At the DFT-r2SCAN level, a (110)-oriented Ti2Rh surface (I4/mmm) (terminated by Ti2Rh over Ti2Rh) shows an isotropic surface stress f (tensile positive) of 1.7 N/m.
At the r2SCAN with HSE06 band edges level, oxygen incorporated on the fluorine sublattice in Sr2BN2F (Pnma) (remark: further charges may be stable) shows a number of unpaired electrons in the 0 charge state of 1 and a number of unpaired electrons in the -1 charge state of 0.00.
According to DFT-r2SCAN, a (110)-oriented monoclinic MgWO4 surface (terminated by 2 O over MgW, from the bulk band edges) has a CBM depth below vacuum of 3.88 eV.
At the DFT-r2SCAN level, a (001)-oriented SrMg4Au surface (Pmma) (terminated by Sr over 2 Mg) shows a change in distance of the outermost Sr atoms from the slab midplane on relaxation of -0.07 Å.
At the DFT-HSE06 level, a (010)-oriented La3AlO6 surface (Cmc21) (terminated by 2 O over O, from the bulk band edges) shows a CBM depth below vacuum of 0.55 eV.
At the r2SCAN+rVV10 with HSE06 band edges level, tin incorporated on the indium sublattice in AgZnInSe3 (Cm) (at the chemical potential limit most favorable to the defect) shows a charge-state +1 formation energy (EF at the VB maximum) of -0.01 eV, a charge-state 0 formation energy (EF at the VB maximum) of 0.93 eV and a charge-state -1 formation energy (EF at the VB maximum) of 2.14 eV.
According to r2SCAN+U+rVV10, Ti3PoCl7 (P3m1) has a vacuum potential jump across the isolated layer of 0.15 eV, a net magnetic moment of the monolayer of 3 μB per formula unit, a layer thickness between outermost atomic planes of 3.44 Å, a strain ε of the layer when freed from the bulk of 0.2 %, a centre-to-centre layer separation in the crystal of 6.37 Å and a shortest distance between atoms in adjacent layers of 3.69 Å.
According to r2SCAN+U+rVV10, CrOCl (Pmmn) has an exfoliation energy per unit area of 15.2 meV Å⁻², an exfoliation energy of 31 meV per atom, an ionization potential of the 2D sheet of 6.83 eV and an electron affinity of an isolated layer of 4.85 eV.
At the r2SCAN+rVV10 level, Eu(SH)Br (P63mc) shows a net magnetic moment of the monolayer of 7 μB per formula unit, a layer thickness between outermost atomic planes of 4.32 Å, a strain ε of the layer when freed from the bulk of -2.0 %, a centre-to-centre layer separation in the crystal of 5.71 Å and a shortest distance between atoms in adjacent layers of 3.05 Å.
According to DFT-r2SCAN, a (100)-oriented MgPd5As surface (P4/mmm) (terminated by a half layer of MgPd2 over Pd3As) has a work function φ of 4.46 eV.
At the DFT-HSE06 level, a complex of silicon incorporated on the scandium sublattice and silicon incorporated on the scandium sublattice in cubic Sc2O3 (Ia-3) (remark: the host may rearrange around Si_Sc–Si_Sc(+4)) shows an ε(4+/3+) − Ev of 0.43 eV and an Ec − ε(4+/3+) of 5.27 eV.
According to DFT-HSE06, a (110)-oriented AgZn2InTe4 surface (I-42m) (terminated by Zn2Te2 over AgInTe2, from the bulk band edges) has a VBM depth below vacuum of 5.62 eV.
According to DFT-r2SCAN, a (0001)-oriented SrCuP surface (P63/mmc) (terminated by a half layer of Sr over CuP) has a change in distance of the outermost Sr atoms from the slab midplane on relaxation of -0.30 Å.
At the r2SCAN+rVV10 level, ordered SnSe1.5S0.5 (R-3m) shows a volume per atom of 25.9 A^3/atom.
According to DFT-HSE06, a complex of antimony incorporated on the silicon sublattice and an interstitial fluorine atom in zinc-blende Si0.5Ge0.5 (ordered arrangement of the alloy atoms) (remark: Sb_Si–F_i(+2) can rearrange into a lower defect; at or just beyond a band edge in HSE06) has an ε(2+/0) − Ev of -0.04 eV and an Ec − ε(2+/0) of 1.13 eV.
At the r2SCAN+U level, the (011) surface of BaMn2O3 (Immm) (ending in half a plane of Ba over O, from the bulk band edges) shows a VBM depth below vacuum of 2.35 eV.
According to DFT-r2SCAN, a (110)-oriented CaRu2Al10 surface (Cmcm) (terminated by 3 Al over 2 Al and, on the other side, terminated by 2 Al over Al) has a mean specific surface energy of 1.51 J/m² and a mean tensile surface stress τ (in-plane average) of 1.9 N/m.
According to DFT-HSE06, phosphorus incorporated on the gallium sublattice in wurtzite GaN (P63mc) (remark: further charges may be stable) has an ε(2+/+) − Ev of 3.09 eV, an Ec − ε(2+/+) of 0.11 eV and an Ec − ε(+/0) of 0.03 eV.
At the DFT-r2SCAN level, a (001)-oriented Nb3GaC surface (Cmcm) (terminated by Nb over C and, on the other side, terminated by NbGa over Nb) shows a mean specific surface energy of 2.56 J/m² and a mean tensile surface stress τ (in-plane average) of 3.7 N/m.
At the r2SCAN+rVV10 level, Hf2CBrCl (P3m1) shows a layer thickness between outermost atomic planes of 6.01 Å, a strain ε of the layer when freed from the bulk of 0.0 %, a centre-to-centre layer separation in the crystal of 9.17 Å and a shortest distance between atoms in adjacent layers of 3.72 Å.
At the r2SCAN with HSE06 band edges level, cobalt incorporated on the copper sublattice in orthorhombic Cu2CdGeSe4 shows an ε(+/0) − Ev of 0.75 eV and an Ec − ε(+/0) of 0.19 eV.
According to DFT-HSE06, Ta on W's site next to a vacancy of W in 2H-WSe2 (P63/mmc) has a binding energy of the complex (positive if bound) for Fermi energy at the valence band edge of 0.66 eV, a binding energy of the complex (positive if bound) for Fermi energy at mid-gap of 0.07 eV and a binding energy of the complex (positive if bound) for neutral defects of 0.66 eV.
At the DFT-HSE06 level, the (10-11) surface of Ba2LaFe3O9 (P-3m1) (ending in FeO2 over LaO, FeO2 and BaO, from the bulk band edges) shows a VBM depth below vacuum of 5.41 eV.
At the r2SCAN with HSE06 band edges level, Cu2MgSiSe2S2 (Fmm2) shows a p-type Fermi-level pinning energy relative to the valence band maximum of 0.03 eV and an EC − EF at the n-type dopability limit of 1.35 eV.